First-principles data

* YScN2 in C2/m: PET-MAD-S 1.6 (machine-learned potential) (remark: without LO-TO splitting) top zone-centre optical mode 614 1/cm
* hexagonal MnNiAl in #194: SevenNet-l3i5 (machine-learned potential) (remark: without LO-TO splitting) top zone-centre optical mode 367 1/cm